At the vdW-DF-cx level, rhombohedral TlKI2 (space group R-3m) (at p = 8 GPa) shows a mean electron mass of 0.87 m_e.